{"compound": "MgAgSn", "space_group": "F-43m", "system": "(110) facet, 9.1 Å thin film", "method": "GGA-PBEsol", "density of states within about 0.2 eV of the Fermi level [states/eV per atom]": 0.584}
{"compound": "Mg2Pd4Sn3", "system": "(001)-oriented slab, ~9 Å thick ({0001} of the parent hexagonal lattice), outermost Sn replaced by Pb", "method": "r²SCAN", "density of states within about 0.2 eV of the Fermi level [states/eV per atom]": 0.366}
{"compound": "In4GaTe3Se2", "space_group": "R3m", "system": "(010) facet, 6.3 Å thin film", "method": "r²SCAN", "work function [eV]": 4.35}
{"compound": "Pb6Se5Te", "space_group": "C2/m", "system": "(010) facet, 6.5 Å thin film", "method": "LDA", "remark": "doubtful: it includes the strain energy of another functional's geometry", "surface energy [J/m2]": 0.71}
{"compound": "In4Al3As2Sb5", "space_group": "Cm", "system": "Pb incorporated on the In sublattice (site 3 of 4), substituted fraction x = 1/12", "method": "r²SCAN", "substitution energy [eV]": 1.16}
{"compound": "ZnAl3", "system": "(110)-oriented slab, t_film ≈ 8 Å, surface ∥ parent {100}_cubic, outermost Al → Ga", "method": "rev-vdW-DF2", "work function [eV]": 4.49}
{"compound": "Lu4Te3O4", "space_group": "C2/m", "method": "B1WC", "remark": "doubtful: the k-mesh, or the interpolation on it, may be too coarse", "median energy of the optical transitions [eV]": 3.274}
{"compound": "PtPd4", "space_group": "I4/m", "system": "(110) surface, 13.0 Å film", "method": "MS-PBEl", "density of states within about 0.2 eV of the Fermi level [states/eV per atom]": 1.811}
{"compound": "Ti2VC", "space_group": "P6_3/mmc", "system": "neutral vanadium on the Ti site, calculated in a cell of 32 atoms", "method": "r²SCAN+rVV10", "remark": "doubtful: the cells may differ in a second way, such as a distortion that only some of them made, so their differences needn't come from the stated change", "density of states within about 0.4 eV of the Fermi level [states/eV per atom]": 0.905}
{"compound": "LaYRhCu", "space_group": "F-43m", "method": "PET-OMAD-S (machine-learned potential)", "lowest optical phonon at the zone centre (negative if imaginary) [cm⁻¹]": 63.88}
{"compound": "Sc2ZnAl3", "space_group": "P6_3/mmc", "system": "(10-10) facet, 4.6 Å thin film", "method": "MACE-MPA-0 (machine-learned potential)", "surface energy [J/m2]": 1.28}
{"compound": "Mg2HfPd9", "space_group": "P4/mmm", "system": "neutral Pd vacancy (site 2 of 4), 48-atom cell", "method": "r²SCAN", "density of states within about 0.4 eV of the Fermi level [states/eV per atom]": 0.711}
{"compound": "Pb3S2Se", "space_group": "Immm", "method": "LAK", "calculated band gap [eV]": 1.04}
{"compound": "Sc3Ir3BGe2", "space_group": "P31m", "system": "neutral interstitial B, calculated in a cell of 27 atoms", "method": "r²SCAN", "density of states within about 0.4 eV of the Fermi level [states/eV per atom]": 0.276}
{"compound": "BaSr3Pd", "space_group": "Cmc2_1", "method": "PET-MAD-S 1.6 (machine-learned potential)", "shear modulus (Hill average) [GPa]": 8.59, "Young's modulus (Hill average) [GPa]": 21.92, "Poisson's ratio (Hill average)": 0.277, "longitudinal speed of sound in a polycrystal [km/s]": 2.804, "transverse speed of sound in a polycrystal [km/s]": 1.558, "elastic Debye temperature [K]": 142.6}
{"compound": "RbSb2Se4", "space_group": "P-1", "system": "(110) surface, 10.6 Å film", "method": "PBEsol+D3", "ionization energy [eV]": 4.43}
{"compound": "Y4RuNi3", "space_group": "P4/mmm", "method": "GGA-PBEsol", "lowest optical phonon at the zone centre (negative if imaginary) [cm⁻¹]": 52.74}
{"compound": "MoRh3Al2", "space_group": "P4/mmm", "system": "(110) facet, 6.1 Å thin film", "method": "r²SCAN+rVV10", "surface energy [J/m2]": 2.72}
{"compound": "HfTi4Te10", "space_group": "P-3m1", "system": "S incorporated on the Te sublattice (site 5 of 5), substituted fraction x = 1/30", "method": "r²SCAN+D3(BJ)", "lattice constant a [Å]": 3.812, "lattice constant c [Å]": 32.77, "mean distance from the doped site to its 3 nearest neighbours [Å]": 2.418, "change in volume per atom [%]": -0.799}
{"compound": "SrCa2Au3", "space_group": "P4/mmm", "system": "(110) facet, 7.7 Å thin film", "method": "HSE", "work function [eV]": 2.68}
{"compound": "Fe3O4", "space_group": "Amm2", "system": "Ga incorporated on the Fe sublattice (site 1 of 2), substituted fraction x = 1/18", "method": "r²SCAN", "substitution energy [eV]": -0.51}
{"compound": "Mg2Zr2Ti", "space_group": "I4/mmm", "system": "(110) facet, 6.4 Å thin film", "method": "r²SCAN+D3(BJ)-ATM", "surface energy [J/m2]": 1.62}
{"compound": "V5Cr4Ni", "space_group": "P4/mmm", "system": "(101) surface, 5.7 Å film", "method": "GGA-PBEsol", "density of states within about 0.2 eV of the Fermi level [states/eV per atom]": 1.143}
{"compound": "Ba2Ga3Al4Ge", "space_group": "P-4m2", "method": "r²SCAN", "density of states within about 0.4 eV of the Fermi level [states/eV per atom]": 0.238}
{"compound": "Mg4Ag4Zn7Ga", "space_group": "Immm", "system": "pair in the middle configuration", "method": "r²SCAN", "remark": "doubtful", "interaction energy of the pair (negative for attraction) [eV]": 0.012}
{"compound": "MgAg6Bi", "space_group": "P-6m2", "system": "Li incorporated on the Mg sublattice, substituted fraction x = 1/6", "method": "r²SCAN+SOC", "density of states within about 0.4 eV of the Fermi level [states/eV per atom]": 0.300}
{"compound": "BaSrIrAl", "space_group": "Cm", "method": "r²SCAN", "elastic Debye temperature [K]": 118.1}
{"compound": "CdSn4Se5", "space_group": "I4/m", "system": "(110) facet, 13.2 Å thin film", "method": "LDA", "electron affinity [eV]": 4.11}
{"compound": "Fe2Co3Ge", "space_group": "P-3m1", "method": "PBEsol+SOC", "net magnetic moment [μB/atom]": 1.61}
{"compound": "purple plague (AuAl2)", "space_group": "Fm-3m", "system": "Nb incorporated on the Au sublattice, substituted fraction x = 1/8", "method": "HSE", "substitution energy [eV]": 3.08}
{"compound": "VAu", "space_group": "P2_1/m", "system": "(010) facet, 5.5 Å thin film", "method": "r²SCAN+SOC", "density of states within about 0.2 eV of the Fermi level [states/eV per atom]": 0.786}
{"compound": "Zr3Ti3V4Si6", "space_group": "Amm2", "method": "LDA", "density of states within about 0.4 eV of the Fermi level [states/eV per atom]": 0.694}